PBE0@PBE gives the (110) surface plane of Ca3BN3 (P4/mmm) (12.6 Å thick film) a theoretical minimum direct energy gap of 2.416 eV.

WC predicts that hcp Cd (P63/mmc) has an electronic density of states near the Fermi level (within about 0.4 eV) of 0.271 states/eV per atom.